Simulation summary

Task: estimate the r2SCAN+rVV10 with HSE06 band edges result for RbTmO$_{2}$(0001) [R$\bar{3}$m] with an YSi$_{2}$(001) [I4$_{1}$/amd] overlayer (remark: this method failed a lab check: a barrier's change between two metals on one substrate; 4f levels left out).
Answer: E$_{c}$ − E$_{F}$ at the interface 4.37 eV and E$_{F}$ − E$_{v}$ at the interface 0.744 eV

Q: What does r2SCAN+rVV10 give for I41/a CaZnF4(001) on Fd-3m Si(100)?
A: The interface separation energy is 1.22 J m⁻², the d$_{min}$ (film–substrate) is 1.67 Å and the interfacial dipole energy is -0.744 eV.

Q: What does r2SCAN+rVV10 give for the FeRh(110) [Pm$\bar{3}$m]/YSi(010) [Cmcm] interface?
A: The interface separation energy is 2.75 J m⁻², the d$_{min}$ (film–substrate) is 2.63 Å and the contact potential difference is 2.42 eV.

Q: What does r2SCAN+rVV10 give for 2L-AlSiSe$_{3}$?
A: The normal stiffness per unit area is 47.3 GPa/nm, the k$_{s}$ is 8.79 GPa/nm and the interlayer distance between facing atomic planes is 3.43 Å.

Q: What does r²SCAN give for a-HfO$_{2}$ covered by Ga$_{3}$Ru (remark: a learned potential made the glass)?
A: The work function Φ of the detached electrode is 4.24 eV and the unrelaxed work of separation is 1.07 J m⁻².

Q: What does r2SCAN+rVV10 with HSE06 band edges give for a BaCu$_{2}$O$_{2}$(001) [I4$_{1}$/amd]/SrO(100) [Fm$\bar{3}$m] junction?
A: The VBO (BaCu$_{2}$O$_{2}$ relative to SrO) is 1.61 eV and the CBO (BaCu$_{2}$O$_{2}$ relative to SrO) is -0.578 eV.

Task: estimate the r²SCAN result for tetragonal AgCuAl$_{2}$Te$_{4}$ (#82).
Answer: volume 29.0 A^3/atom

Task: estimate the r2SCAN+rVV10 result for P4/nmm PrOBr(001) on P63/mmc WSe2(0001).
Answer: interface separation energy 0.245 J m⁻², d$_{min}$ (film–substrate) 3.72 Å and interfacial dipole energy -0.0790 eV

Q: What does HSE06 with r2SCAN's spin-orbit shift give for 1L-ZrS$_{2}$/1L-HfNBr?
A: The computed E$_{g}$(HfNBr) is 2.97 eV and the computed E$_{g}$(ZrS$_{2}$) is 1.98 eV.

Q: What does r2SCAN+rVV10 give for the KLaTe$_{2}$(11$\bar{2}$0) [R$\bar{3}$m]/Si(111) [Fd$\bar{3}$m] interface, fit 3?
A: The d$_{min}$ (film–substrate) is 2.59 Å.

Q: What does r2SCAN+rVV10 with HSE06 band edges give for a KMgF$_{3}$(100) [Pm$\bar{3}$m]/BiOBr(001) [P4/nmm] junction?
A: The VBO (KMgF$_{3}$ relative to BiOBr) is -1.06 eV and the CBO (KMgF$_{3}$ relative to BiOBr) is 5.95 eV.

Q: What does r2SCAN+rVV10 give for the Yb(110) [Fm$\bar{3}$m]/MgF$_{2}$(110) [P4$_{2}$/mnm] interface?
A: The d$_{min}$ (film–substrate) is 2.36 Å and the interfacial dipole energy is -0.431 eV.